Computed values

| Formula | Symmetry | Functional | Exfoliation energy per unit area [meV/Å^2] | Exfoliation energy E_exf [meV per atom] | Interlayer binding energy without relaxation of the isolated layer [meV/Å^2] | Monolayer E_vac − E_VBM [eV] |
|---|---|---|---|---|---|---|
| monoclinic C₇H₇CoNO₆ | C2/c | r2SCAN+rVV10 | 31.3 | 83 | 39.0 | 4.90 |